DFT results

a-InGaZnO (In:Ga:Zn = 4:2:3), O atom (bonded to 2 In and 2 Zn; 3.75 Å from the defect) at interstitial H (charge -1; as a hydroxyl; nearest metals Ga at 2.4 Å, Zn at 2.5 Å, Ga at 2.8 Å, Ga at 2.9 Å and In at 3.0 Å)
functional: r²SCAN
remark: not checked against measurements; a learned potential made the glass; it may ionize in a larger cell; metals trap two of the electrons, and in HSE06 such forms are almost never as stable as charge +1; includes a lasting rearrangement of the glass; without the cell's charged background, about 0.2 eV higher per unit of positive charge; with the core hole its sign may differ
initial-state O 1s binding-energy shift (relative to its element's mean in the defect-free film): -0.29 eV
initial-state O 1s binding-energy shift (relative to the same atom without the defect): 0.07 eV

a-InGaZnO (In:Ga:Zn = 1:3:2), O atom (bonded to 1 In and 2 Ga; to 1 In and 3 Ga without the defect; 3.60 Å from the defect) at interstitial H (charge +1; as a hydroxyl; nearest metals Zn at 2.4 Å, Ga at 2.4 Å, In at 2.7 Å, Zn at 3.1 Å and In at 3.1 Å)
functional: r²SCAN
remark: not checked against measurements; a learned potential made the glass; without the cell's charged background, about 0.2 eV higher per unit of positive charge; with the core hole its sign may differ
initial-state O 1s binding-energy shift (relative to its element's mean in the defect-free film): 0.18 eV
initial-state O 1s binding-energy shift (relative to the same atom without the defect): 0.04 eV